First-principles data

formula & space group & method & result \\
\hline
TaPt & Amm2 & r2SCAN & formation energy per atom -0.6 eV per atom \\
monoclinic Hf1 O6 Si2 & Cm, #8 & PBEsol & harmonic mean of the directional hole effective masses 1.744 m_0; G$_{VRH}$ 87.95 GPa; polycrystalline Young's modulus (Hill) 228.7 GPa; Poisson's ratio from the Hill-averaged bulk and shear moduli 0.300; longitudinal sound velocity v$_{l}$ (polycrystalline) 7.014 km/s \\